Simulation summary

PET-OMat-S (machine-learned potential) run on trigonal Ca2IP (space group P-3m1, trigonal) finished: bulk modulus K = 31 GPa
DFT (PBEsol) run on KInS (space group Pnma) finished: bulk modulus K = 32 GPa
DFT (r2SCAN) run on monoclinic AgCuGa2O4 (space group P2/m, monoclinic) finished: bulk modulus K = 166 GPa
PET-OMat-S (machine-learned potential) run on monoclinic LiSScSe (space group Cc, monoclinic) finished: bulk modulus K = 33 GPa
SevenNet-l3i5 (machine-learned potential) run on monoclinic GaO4Sb (space group C2/m, monoclinic) finished: bulk modulus K = 148 GPa
MACE-MPA-0 (machine-learned potential) run on SrCaAlNbO6 (space group F-43m) finished: bulk modulus K = 168 GPa
DFT (PBEsol) run on tetragonal NbO4Sr2 (space group I4/mmm, tetragonal) finished: bulk modulus K = 141 GPa
DFT (PBEsol) run on trigonal CsGaHSb (space group P3m1, trigonal) finished: bulk modulus K = 27 GPa